Relaxed structures from a DFT study of interstitial H near the interface of amorphous HfO2 on monolayer WS2

They can include metastable forms and reference structures, such as a clean host or a free molecule. Learned potentials proposed many of the starting structures, and made any amorphous part.

A periodic cell (H9Hf46O96S32W16, charge +1), relaxed in r2SCAN+rVV10:
199
Lattice="12.6808 0 0 0 10.9819 0 0 0 19.6542" pbc="T T T"
S 1.387 1.425 1.527
S 4.534 1.431 1.535
S 7.699 1.426 1.5
S 10.901 1.431 1.524
S 9.314 4.15 1.509
S 6.116 4.165 1.515
S 12.491 4.155 1.516
S 1.392 6.911 1.512
S 4.526 6.93 1.542
S 7.704 6.91 1.49
S 10.899 6.896 1.474
S 2.977 9.675 1.521
S 6.119 9.679 1.544
S 9.311 9.684 1.493
S 12.501 9.668 1.478
S 2.96 4.166 1.554
W 9.3 5.999 3.044
W 10.91 8.737 3.024
W 2.958 0.512 3.103
W 6.127 0.52 3.095
W 9.294 0.518 3.061
W 12.48 0.495 3.075
W 1.377 3.248 3.109
W 4.55 3.255 3.104
W 7.714 3.257 3.064
W 10.897 3.26 3.087
W 2.963 6.002 3.103
W 6.13 6.003 3.072
W 12.481 5.996 3.065
W 1.387 8.743 3.066
W 7.716 8.741 3.054
W 4.546 8.752 3.101
S 7.718 1.435 4.641
S 10.87 1.41 4.637
S 6.148 4.181 4.642
S 9.298 4.182 4.63
S 1.373 6.919 4.647
S 7.727 6.919 4.619
S 10.876 6.916 4.593
S 9.32 9.634 4.573
S 12.477 9.632 4.606
S 1.353 1.405 4.652
S 4.546 1.425 4.671
S 2.971 4.172 4.678
S 12.47 4.186 4.653
S 4.562 6.916 4.656
S 2.954 9.655 4.659
S 6.151 9.659 4.655
H 8.985 10.098 6.694
H 11.282 7.395 6.98
O 2.453 1.974 7.235
H 9.004 3.385 7.173
O 11.892 10.624 7.308
O 12.058 2.55 7.351
H 6.285 5.405 7.419
O 12.145 7.468 7.409
O 9.133 10.77 7.369
Hf 10.722 1.168 7.558
O 1.573 4.724 7.635
O 6.668 6.287 7.565
O 3.619 6.61 7.59
O 5.316 3.849 7.768
O 8.932 2.799 7.947
O 4.292 9.742 7.857
O 1.897 9.721 8.014
Hf 3.588 4.724 8.234
Hf 3.078 0.467 8.338
O 5.143 1.058 8.278
Hf 1.041 2.81 8.354
O 11.039 4.921 8.413
O 7.535 8.955 8.485
Hf 12.644 9.249 8.453
Hf 0.107 5.792 8.592
Hf 6.558 2.567 8.662
Hf 3.257 8.158 8.685
Hf 5.956 10.183 8.874
O 1.301 7.458 9.115
O 7.477 0.659 9.268
O 1.015 1.081 9.332
Hf 7.171 7.026 9.27
O 9.087 6.385 9.423
O 10.678 8.818 9.429
Hf 9.077 10.04 9.412
O 10.449 0.703 9.461
O 3.005 3.174 9.551
O 7.435 4.378 9.573
Hf 9.572 4.356 9.635
O 5.266 8.037 9.627
O 0.703 4.227 10.019
O 3.62 5.591 10.109
O 3.138 0.144 10.344
O 0.436 9.643 10.412
O 5.922 2.519 10.536
O 12.143 6.51 10.452
O 11.133 3.17 10.602
O 3.043 8.246 10.847
O 8.408 8.515 10.846
O 5.777 10.549 10.814
Hf 10.171 7.322 10.932
O 8.554 2.642 11.026
O 6.499 6.215 11.116
Hf 1.14 0.475 11.221
Hf 0.881 7.852 11.22
Hf 10.299 1.549 11.337
O 8.861 10.905 11.33
Hf 7.092 1.056 11.435
Hf 2.77 4.026 11.352
O 10.214 5.307 11.41
Hf 4.595 6.873 11.372
Hf 6.79 4.154 11.552
Hf 12.152 4.669 11.658
Hf 4.012 10.126 11.856
O 1.454 5.559 11.984
O 1.74 2.295 12.098
O 11.606 8.215 12.144
O 12.021 0.736 12.245
O 4.797 4.382 12.213
O 5.221 8.562 12.523
O 2.066 10.241 12.556
Hf 8.223 9.28 12.758
O 6.799 2.433 13.049
O 8.148 4.663 13.041
O 9.242 7.377 12.983
O 4.492 0.533 13.118
O 1.466 7.916 13.108
O 3.711 6.58 13.241
O 7.124 10.88 13.204
O 9.778 1.683 13.323
O 12.284 3.594 13.398
O 9.916 9.813 13.548
O 2.713 4.06 13.648
O 12.174 6.164 13.719
Hf 1.744 6.093 14.042
Hf 11.016 7.939 14.039
Hf 1.3 2.606 14.136
Hf 11.137 0.349 14.171
O 5.983 5.979 14.213
Hf 8.498 3.006 14.292
Hf 4.58 4.506 14.398
Hf 8.03 6.263 14.387
Hf 5.004 7.787 14.391
O 7.193 8.304 14.403
Hf 1.574 9.46 14.43
Hf 5.87 0.884 14.459
O 12.204 9.568 14.591
O 1.702 0.543 14.727
O 3.497 9.105 15.033
O 4.767 2.542 15.089
O 9.983 6.2 15.142
Hf 11.53 4.778 15.214
O 12.431 1.774 15.379
O 0.913 4.573 15.365
O 10.155 3.266 15.488
O 7.79 4.514 15.522
O 3.395 5.796 15.535
O 1.332 7.546 15.463
O 7.506 1.781 15.561
O 5.766 10.273 15.707
O 10.168 0.523 15.861
O 9.709 8.751 15.962
O 2.281 2.634 16.124
O 5.331 7.783 16.394
O 11.935 6.494 16.514
O 7.864 6.878 16.484
O 5.269 4.485 16.623
Hf 7.226 8.863 16.561
Hf 1.336 0.838 16.755
O 1.195 9.697 16.828
Hf 4.111 9.525 16.963
Hf 11.193 2.101 17.056
Hf 4.258 2.548 17.071
Hf 10.093 7.112 17.131
H 0.232 10.023 17.12
O 11.811 4.072 17.194
O 3.325 0.467 17.263
Hf 1.219 4.019 17.326
Hf 7.18 5.06 17.348
Hf 0.753 7.64 17.315
O 8.063 10.552 17.284
Hf 10.171 10.205 17.44
O 12.045 0.138 17.484
Hf 7.709 1.576 17.535
Hf 3.806 6.011 17.483
O 3.061 7.975 17.748
O 5.753 1.58 17.899
O 11.518 8.492 17.927
O 0.57 2.239 18.04
O 1.636 5.925 17.954
O 3.247 4.022 18.076
O 9.725 1.314 18.222
O 7.786 3.443 18.199
O 5.821 9.293 18.205
O 9.15 5.645 18.252
O 8.859 8.466 18.299
O 5.672 6.107 18.533
H 9.53 4.883 18.706
H 6.091 10.05 18.742
H 5.858 6.958 18.953
H 8.635 8.26 19.213

A periodic cell (H9Hf46O96S32W16, net moment 1 μB), relaxed in r2SCAN+rVV10:
199
Lattice="12.6808 0 0 0 10.9819 0 0 0 19.6542" pbc="T T T"
S 7.684 1.416 1.423
S 10.922 6.848 1.446
S 1.411 1.393 1.51
S 4.552 1.403 1.523
S 10.912 1.376 1.531
S 2.982 4.134 1.541
S 6.136 4.139 1.503
S 9.337 4.114 1.492
S 12.509 4.116 1.501
S 1.42 6.869 1.495
S 4.553 6.907 1.536
S 7.731 6.886 1.474
S 3.012 9.643 1.504
S 12.546 9.626 1.463
S 6.155 9.653 1.519
S 9.36 9.667 1.488
W 9.209 0.545 3.045
W 7.729 3.208 3.046
W 9.322 5.965 3.026
W 12.497 5.959 3.046
W 1.424 8.703 3.049
W 7.749 8.718 3.036
W 10.977 8.673 3.006
W 12.53 0.438 3.062
W 2.975 0.481 3.088
W 6.168 0.507 3.073
W 1.397 3.214 3.095
W 4.569 3.228 3.091
W 10.916 3.224 3.072
W 2.988 5.967 3.089
W 6.159 5.977 3.06
W 4.582 8.732 3.085
S 9.367 9.623 4.539
S 1.376 1.374 4.643
S 10.875 1.361 4.615
S 9.318 4.147 4.614
S 12.488 4.149 4.636
S 6.172 4.152 4.626
S 1.398 6.88 4.63
S 4.59 6.892 4.639
S 7.758 6.898 4.602
S 10.897 6.871 4.584
S 2.988 9.621 4.642
S 6.188 9.637 4.637
S 12.521 9.589 4.592
S 4.569 1.393 4.65
S 7.7 1.432 4.679
S 2.992 4.141 4.665
H 8.996 10.077 6.665
H 11.317 7.409 6.885
O 2.473 2.018 7.248
H 8.971 3.372 7.154
O 11.88 10.635 7.289
O 12.027 2.555 7.367
H 6.275 5.396 7.402
O 12.142 7.484 7.384
O 9.126 10.732 7.364
Hf 10.691 1.167 7.517
O 1.563 4.733 7.625
O 6.679 6.266 7.56
O 3.617 6.592 7.62
O 5.309 3.844 7.789
O 4.285 9.757 7.838
O 8.91 2.794 7.936
O 1.887 9.742 7.994
Hf 3.572 4.699 8.245
Hf 3.079 0.491 8.327
O 5.147 1.059 8.275
Hf 1.017 2.824 8.348
O 11.007 4.946 8.38
Hf 12.632 9.26 8.42
O 7.539 8.933 8.495
Hf 6.567 2.558 8.65
Hf 0.089 5.796 8.576
Hf 3.235 8.18 8.647
Hf 5.958 10.172 8.852
O 1.283 7.472 9.094
O 7.478 0.642 9.265
O 1.018 1.081 9.308
Hf 7.176 7.002 9.262
O 10.426 0.708 9.439
O 9.088 6.39 9.437
O 10.683 8.812 9.435
Hf 9.079 10.026 9.406
O 2.977 3.168 9.579
O 7.446 4.37 9.574
Hf 9.58 4.36 9.62
O 5.269 8.04 9.588
O 0.616 4.232 9.95
O 3.65 5.548 10.137
O 3.144 0.164 10.338
O 0.421 9.666 10.386
O 5.933 2.503 10.529
O 12.152 6.514 10.459
O 11.111 3.158 10.601
O 3.036 8.268 10.792
O 5.768 10.532 10.791
Hf 10.18 7.319 10.95
O 8.413 8.503 10.866
O 8.541 2.621 11.037
O 6.477 6.19 11.106
Hf 1.147 0.493 11.195
Hf 0.86 7.892 11.194
Hf 10.284 1.534 11.327
Hf 4.593 6.925 11.308
O 8.858 10.89 11.332
Hf 7.081 1.031 11.432
Hf 2.865 3.997 11.404
O 10.224 5.303 11.401
Hf 6.809 4.131 11.555
Hf 12.164 4.653 11.644
Hf 4.014 10.147 11.86
O 1.471 5.464 11.979
O 1.734 2.298 12.094
O 12.022 0.725 12.228
O 11.607 8.228 12.16
O 4.83 4.248 12.255
O 5.219 8.564 12.496
O 2.056 10.231 12.514
Hf 8.231 9.262 12.773
O 8.167 4.644 13.039
O 9.253 7.364 13.009
O 4.519 0.575 13.081
O 6.828 2.405 13.061
O 1.485 7.885 13.063
O 3.727 6.534 13.156
O 7.119 10.851 13.202
O 9.785 1.651 13.335
O 12.261 3.561 13.403
O 9.926 9.799 13.562
O 2.736 4.024 13.672
O 12.164 6.136 13.662
Hf 1.771 6.074 14.005
Hf 11.163 0.316 14.139
Hf 1.296 2.603 14.133
Hf 11.033 7.91 14.082
O 5.993 5.929 14.188
Hf 8.498 2.985 14.294
Hf 5.004 7.73 14.344
Hf 4.605 4.455 14.415
Hf 8.022 6.25 14.388
O 7.157 8.283 14.402
Hf 1.597 9.448 14.397
Hf 5.882 0.867 14.468
O 12.231 9.549 14.602
O 1.72 0.561 14.663
O 3.546 9.097 14.866
O 4.779 2.505 15.116
O 9.957 6.141 15.146
Hf 11.536 4.782 15.171
O 0.911 4.573 15.341
O 12.439 1.706 15.415
O 1.376 7.538 15.406
O 10.176 3.232 15.483
O 7.787 4.49 15.518
O 3.42 5.816 15.48
O 7.529 1.749 15.581
O 5.715 10.274 15.697
O 10.305 0.44 15.905
O 9.752 8.704 15.926
O 2.267 2.63 16.108
O 11.934 6.623 16.362
O 5.231 7.772 16.375
O 7.816 6.876 16.468
O 5.263 4.487 16.597
Hf 7.081 8.846 16.605
Hf 1.364 0.769 16.692
O 1.598 9.713 16.662
Hf 3.915 9.517 16.866
Hf 11.181 2.141 17.04
Hf 4.243 2.539 17.091
Hf 10.098 7.089 17.119
O 11.794 4.127 17.17
Hf 0.782 7.756 17.246
O 8.031 10.521 17.241
O 3.361 0.555 17.255
Hf 1.209 4.018 17.306
Hf 7.173 5.051 17.34
Hf 3.785 6.026 17.45
Hf 10.097 10.136 17.426
Hf 7.694 1.563 17.574
O 12.067 0.11 17.695
O 1.57 5.962 17.837
O 3.034 7.937 17.795
O 5.75 1.62 17.941
O 11.489 8.489 17.933
O 0.526 2.218 17.987
O 3.212 4.05 18.051
O 9.724 1.288 18.187
O 7.826 3.437 18.165
O 9.128 5.648 18.246
O 5.645 9.361 18.16
O 8.815 8.445 18.265
O 5.646 6.063 18.508
H 12.296 0.185 18.635
H 9.485 4.904 18.747
H 5.865 10.147 18.68
H 5.807 6.782 19.133
H 8.669 8.296 19.207

A periodic cell (H9Hf46O96S32W16, charge -1), relaxed in r2SCAN+rVV10:
199
Lattice="12.6808 0 0 0 10.9819 0 0 0 19.6542" pbc="T T T"
S 1.224 1.235 1.527
S 4.377 1.237 1.528
S 7.55 1.236 1.501
S 10.741 1.239 1.527
S 2.797 3.974 1.542
S 5.957 3.982 1.506
S 9.152 3.974 1.505
S 12.33 3.975 1.512
S 1.23 6.726 1.51
S 4.367 6.736 1.538
S 7.553 6.727 1.496
S 10.736 6.718 1.488
S 2.815 9.484 1.523
S 5.963 9.475 1.539
S 9.147 9.488 1.524
S 12.334 9.484 1.496
W 10.75 8.549 3.049
W 2.8 0.323 3.103
W 5.971 0.324 3.088
W 9.137 0.334 3.076
W 12.324 0.313 3.087
W 1.219 3.061 3.104
W 4.39 3.067 3.095
W 7.554 3.071 3.059
W 10.738 3.078 3.08
W 2.803 5.81 3.095
W 5.973 5.814 3.07
W 9.143 5.815 3.055
W 12.321 5.814 3.067
W 1.226 8.555 3.072
W 4.387 8.56 3.1
W 7.552 8.55 3.072
S 10.72 1.242 4.641
S 7.553 1.251 4.641
S 5.985 3.99 4.637
S 9.138 3.994 4.628
S 12.315 4.004 4.645
S 1.218 6.729 4.646
S 7.565 6.725 4.626
S 10.723 6.724 4.614
S 9.154 9.452 4.599
S 12.321 9.453 4.622
S 1.206 1.225 4.663
S 4.391 1.237 4.662
S 2.813 3.984 4.666
S 4.4 6.721 4.651
S 2.798 9.465 4.659
S 5.984 9.472 4.66
H 9.031 10.088 6.717
H 11.224 7.478 7.048
O 2.501 2.077 7.227
H 9.021 3.433 7.173
O 12.067 2.59 7.336
O 11.924 10.686 7.272
O 12.125 7.555 7.386
O 9.174 10.78 7.373
H 6.31 5.46 7.464
Hf 10.731 1.206 7.562
O 1.612 4.806 7.621
O 6.725 6.334 7.576
O 3.653 6.664 7.658
O 5.348 3.914 7.817
O 4.334 9.836 7.822
O 8.944 2.835 7.936
O 1.927 9.828 7.983
Hf 3.129 0.568 8.33
O 5.206 1.131 8.264
Hf 1.05 2.894 8.345
Hf 3.617 4.769 8.306
O 11.025 5.016 8.344
Hf 12.67 9.323 8.44
O 7.601 8.987 8.516
Hf 0.115 5.858 8.582
Hf 6.62 2.622 8.685
Hf 3.271 8.274 8.651
Hf 6.013 10.231 8.859
O 1.304 7.56 9.067
O 7.533 0.702 9.263
O 1.063 1.163 9.313
Hf 7.232 7.046 9.299
O 10.739 8.877 9.45
Hf 9.126 10.067 9.449
O 10.493 0.739 9.458
O 9.151 6.474 9.457
O 2.994 3.242 9.599
Hf 9.627 4.439 9.634
O 7.49 4.469 9.579
O 5.33 8.133 9.581
O 0.602 4.299 9.903
O 3.758 5.585 10.185
O 3.207 0.239 10.325
O 0.48 9.752 10.388
O 5.977 2.569 10.543
O 12.202 6.571 10.463
O 11.142 3.232 10.583
O 3.081 8.344 10.761
O 5.83 10.604 10.787
O 8.478 8.558 10.911
O 8.578 2.695 11.004
Hf 10.242 7.376 11.021
O 6.516 6.267 11.133
Hf 1.194 0.582 11.213
Hf 0.883 7.973 11.2
Hf 10.337 1.608 11.33
Hf 4.641 7.045 11.319
O 8.914 10.956 11.344
O 10.271 5.357 11.414
Hf 7.138 1.095 11.458
Hf 2.993 4.036 11.474
Hf 6.871 4.198 11.585
Hf 12.231 4.711 11.657
Hf 4.086 10.26 11.877
O 1.556 5.471 11.969
O 1.848 2.351 12.118
O 12.073 0.85 12.204
O 11.668 8.301 12.158
O 4.925 4.261 12.317
O 5.253 8.659 12.517
O 2.143 10.345 12.513
Hf 8.321 9.334 12.829
O 4.621 0.71 13.045
O 1.599 7.963 13.017
O 6.914 2.472 13.061
O 8.213 4.73 13.057
O 3.809 6.586 13.141
O 9.368 7.436 13.076
O 7.172 10.909 13.208
O 9.802 1.724 13.301
O 12.345 3.586 13.377
O 12.204 6.168 13.571
O 9.975 9.893 13.644
O 2.826 4.089 13.709
Hf 1.843 6.163 13.988
Hf 11.195 0.47 14.178
Hf 1.4 2.638 14.177
O 6.055 6.005 14.219
Hf 11.167 8.008 14.168
Hf 8.567 3.085 14.321
O 12.367 9.748 14.262
Hf 8.085 6.327 14.431
Hf 5.084 7.809 14.38
O 7.232 8.36 14.415
Hf 1.689 9.558 14.393
Hf 5.959 0.96 14.487
Hf 4.669 4.538 14.473
O 1.852 0.643 14.727
O 3.654 9.2 14.87
Hf 11.606 4.798 15.101
O 4.839 2.568 15.168
O 9.955 6.022 15.169
O 0.984 4.658 15.31
O 1.399 7.652 15.34
O 12.527 1.785 15.4
O 10.263 3.256 15.421
O 3.478 5.973 15.466
O 7.608 1.807 15.561
O 7.762 4.523 15.555
O 5.838 10.384 15.722
O 9.842 8.609 15.895
O 10.348 0.511 15.957
O 11.923 6.806 16.135
O 2.315 2.705 16.153
O 5.336 7.898 16.395
H 12.036 9.294 16.359
O 7.868 6.939 16.494
O 5.224 4.585 16.611
Hf 7.228 8.988 16.644
O 1.688 9.779 16.649
Hf 1.329 0.824 16.785
Hf 3.987 9.607 16.881
Hf 11.254 2.186 17.113
Hf 4.265 2.57 17.136
O 11.838 4.26 17.122
Hf 10.103 6.967 17.125
Hf 0.704 7.911 17.178
Hf 1.248 4.126 17.29
Hf 10.554 9.974 17.33
O 8.23 10.614 17.334
O 3.357 0.629 17.353
Hf 7.11 5.118 17.36
Hf 7.775 1.632 17.547
Hf 3.772 6.13 17.455
O 12.119 0.241 17.721
O 1.573 6.096 17.77
O 3.142 8.049 17.841
O 5.782 1.56 17.891
O 0.578 2.377 18.042
O 3.235 4.15 18.094
O 9.681 1.938 18.227
O 9.13 5.518 18.239
O 11.503 8.167 18.201
O 8.917 8.429 18.219
O 5.757 9.519 18.176
O 7.469 3.503 18.289
O 5.631 6.221 18.54
H 5.945 10.404 18.528
H 9.439 4.67 18.584
H 5.806 7.105 18.889
H 8.835 8.428 19.178

A periodic cell (H9Hf46O96S32W16, charge -1), relaxed in r2SCAN+rVV10:
199
Lattice="12.6808 0 0 0 10.9819 0 0 0 19.6542" pbc="T T T"
S 1.363 1.107 1.515
S 4.51 1.108 1.528
S 7.677 1.113 1.498
S 10.87 1.105 1.509
S 2.937 3.849 1.54
S 6.085 3.856 1.509
S 9.284 3.85 1.488
S 12.467 3.851 1.495
S 1.367 6.602 1.509
S 7.676 6.587 1.526
S 10.869 6.599 1.475
S 6.105 9.335 1.538
S 12.47 9.347 1.483
S 2.954 9.354 1.526
S 9.272 9.352 1.5
S 4.499 6.608 1.553
W 9.283 5.683 3.049
W 10.875 8.43 3.037
W 2.932 0.194 3.099
W 6.102 0.192 3.083
W 9.268 0.196 3.062
W 12.457 0.185 3.067
W 1.352 2.934 3.091
W 4.524 2.936 3.097
W 7.69 2.947 3.054
W 10.871 2.953 3.058
W 2.933 5.683 3.099
W 6.1 5.678 3.086
W 12.454 5.689 3.054
W 1.36 8.43 3.072
W 4.524 8.433 3.109
W 7.693 8.428 3.077
S 1.33 1.098 4.649
S 7.689 1.122 4.628
S 10.851 1.119 4.616
S 6.122 3.85 4.643
S 9.28 3.862 4.618
S 12.445 3.876 4.625
S 1.343 6.603 4.644
S 7.707 6.592 4.63
S 10.858 6.601 4.601
S 9.293 9.33 4.604
S 12.45 9.335 4.611
S 4.523 1.104 4.661
S 2.94 3.854 4.663
S 4.528 6.593 4.661
S 2.929 9.34 4.661
S 6.122 9.346 4.664
H 9.01 10.114 6.682
H 11.227 7.463 7.026
H 8.982 3.42 7.128
O 2.513 2.046 7.188
O 12.09 2.594 7.317
O 12.134 7.537 7.347
O 11.963 10.68 7.254
O 9.188 10.801 7.335
Hf 10.772 1.192 7.522
H 6.313 5.48 7.452
O 1.64 4.786 7.576
O 6.696 6.367 7.577
O 3.681 6.673 7.616
O 5.367 3.919 7.79
O 4.36 9.833 7.802
O 8.917 2.863 7.923
O 1.949 9.807 7.941
Hf 3.14 0.545 8.3
O 5.208 1.141 8.279
Hf 1.085 2.876 8.308
Hf 3.639 4.781 8.265
O 11.036 5.021 8.298
Hf 0.017 9.295 8.41
Hf 0.132 5.846 8.515
O 7.578 9.025 8.471
Hf 3.296 8.266 8.632
Hf 6.622 2.635 8.689
Hf 6.005 10.251 8.882
O 1.334 7.528 9.006
O 7.542 0.718 9.262
O 1.09 1.151 9.293
Hf 7.212 7.091 9.29
O 10.501 0.755 9.422
O 9.133 6.487 9.381
O 10.733 8.899 9.381
Hf 9.121 10.105 9.405
O 3.025 3.241 9.551
Hf 9.608 4.447 9.568
O 7.47 4.487 9.585
O 5.321 8.157 9.601
O 0.66 4.288 9.881
O 3.74 5.599 10.145
O 3.226 0.184 10.288
O 0.526 9.703 10.344
O 12.198 6.58 10.369
O 11.142 3.238 10.468
O 5.99 2.584 10.56
O 3.06 8.295 10.749
O 8.466 8.595 10.825
O 5.875 10.619 10.826
Hf 10.243 7.39 10.903
O 8.592 2.715 10.978
O 6.511 6.293 11.137
Hf 1.197 0.539 11.184
Hf 0.941 7.902 11.163
O 8.952 0.002 11.335
Hf 10.363 1.64 11.293
O 10.264 5.37 11.339
Hf 4.613 7.022 11.34
Hf 2.937 4.052 11.409
Hf 7.172 1.133 11.466
Hf 6.87 4.227 11.589
Hf 12.209 4.693 11.562
O 1.511 5.584 11.914
Hf 4.099 10.292 11.886
O 11.713 8.303 12.042
O 1.971 2.275 12.06
O 12.068 0.815 12.166
O 4.879 4.295 12.277
O 5.163 8.666 12.499
O 2.145 10.303 12.493
Hf 8.301 9.347 12.761
O 9.372 7.458 12.921
O 4.642 0.713 13.08
O 6.954 2.521 13.078
O 12.509 3.542 13.12
O 8.243 4.755 13.056
O 1.53 7.945 13.059
O 3.8 6.582 13.187
O 7.22 10.961 13.229
O 9.867 1.85 13.279
O 2.731 4.149 13.658
O 9.941 9.866 13.688
O 12.197 6.228 13.804
Hf 1.75 6.115 13.986
Hf 11.145 8.076 13.982
Hf 1.365 2.641 14.077
O 7.167 8.302 14.144
Hf 11.168 0.488 14.167
O 6.052 5.997 14.224
Hf 8.623 3.143 14.341
O 12.355 9.803 14.312
Hf 4.618 4.593 14.428
Hf 8.098 6.412 14.374
Hf 5.114 7.831 14.375
Hf 1.661 9.551 14.369
Hf 5.995 1.006 14.495
O 1.814 0.628 14.665
O 3.615 9.185 14.856
O 4.831 2.627 15.111
O 10.032 6.599 15.204
O 12.478 1.827 15.296
O 10.343 3.566 15.444
O 0.844 4.695 15.377
O 1.256 7.586 15.414
O 3.395 5.921 15.494
O 7.57 1.946 15.64
O 7.935 4.656 15.553
Hf 11.53 5.207 15.581
O 10.122 0.789 15.806
O 5.818 10.479 15.793
H 11.219 8.577 15.879
O 2.279 2.735 16.061
O 9.025 9.273 16.305
O 7.756 7.07 16.373
O 5.274 7.97 16.425
O 5.308 4.656 16.576
O 1.611 9.766 16.647
Hf 1.267 0.822 16.688
Hf 7.079 9.102 16.948
Hf 3.893 9.652 16.862
Hf 11.291 2.282 17.01
O 11.871 6.696 17.046
Hf 4.222 2.586 17.064
Hf 9.925 7.601 17.154
O 3.324 0.663 17.271
Hf 1.301 4.076 17.305
Hf 7.211 5.263 17.317
Hf 0.9 7.807 17.265
O 12.028 0.309 17.389
O 11.899 4.202 17.363
Hf 3.844 6.108 17.441
Hf 10.033 10.612 17.516
Hf 7.675 1.838 17.647
O 1.714 6.032 17.832
O 3.057 8.036 17.798
O 7.945 10.831 17.915
O 5.723 1.782 18.009
O 0.648 2.304 18.01
O 3.292 4.114 18.06
O 9.232 5.816 18.058
O 9.762 1.709 18.182
O 7.695 3.688 18.337
O 10.841 8.947 18.302
O 5.428 9.726 18.298
H 9.755 5.107 18.447
O 5.684 6.252 18.536
O 8.111 8.254 18.558
H 5.613 10.634 18.594
H 5.821 7.096 18.982
H 7.941 7.56 19.2
